formula	symmetry	case	theory	remark	result
Mo2Rh3Co3	P-6m2	neutral Mo vacancy (site 2 of 2), 24-atom cell	r2SCAN	-	mean outward shift of the defect site's first shell of neighbours -0.036 Å; largest shift of a host atom 0.069 Å
CaGa2Sn	Pnma	-	r2SCAN	-	theoretical band gap 0.0 eV
Cu2HgSnSeS3	Cm	-	r2SCAN	-	volume 22 Å³ per atom
Ta₂NbWS₈	P3m1	neutral W vacancy (V_W), 48-atom simulation cell	r²SCAN+SOC	doubtful: the cells may differ in a second way, such as a distortion that only some of them made, so their differences needn't come from the stated change	density of states within about 0.4 eV of the Fermi level 0.582 states/eV per atom
(110) Ti₂Rh surface	I4/mmm	10.7 Å thick	HSE06	-	density of states within about 0.2 eV of the Fermi level 0.640 states/eV per atom
MgTiCuIn	P4mm	(110) surface, 8.5 Å film	r²SCAN+rVV10	-	density of states within about 0.2 eV of the Fermi level 0.916 states/eV per atom
CaCu₂Al	R3m	-	SevenNet-0 (machine-learned potential)	without LO-TO splitting	highest zone-center phonon frequency 299 cm⁻¹
(010) Cd₂ZnSeTe₂ surface	Cmc2₁	7.6 Å thick	r2SCAN	-	theoretical smallest direct gap 1.873 eV
PoI₄	P1̄	Br atom occupying an I lattice site (Br_I) (2-fold site), 1 of 24 replaced	DD-r²SCANH	-	theoretical widest gap near the Fermi level 2.541 eV; theoretical gap between filled and empty levels 2.541 eV
Zn₄Ga₅Al₂	C2/m	-	PBEsol	-	volume 17 Å³ per atom
(112̄0) Mg₂YPd₄Al surface	R3̄m	11.3 Å thick	optB88-vdW	-	theoretical band gap 0.0 eV
(001) Ru₆Al₅P surface	Immm	12.5 Å thick	HSE06	-	work function 4.7 eV
rhombohedral Po	-	-	r2SCAN	-	density of states within about 0.4 eV of the Fermi level 0.577 states/eV per atom
TaWGe	P6̄2m	-	r2SCAN	-	density of states within about 0.4 eV of the Fermi level 0.369 states/eV per atom
MgAg2Cu	I-4m2	(100) surface, 5.9 Å film	PET-OMat-S (machine-learned potential)	-	surface energy 1.0 J/m²
WMo₅C₃	Cm	neutral W vacancy (V_W), 36-atom supercell, elemental reference states	r2SCAN	-	formation energy 2.2 eV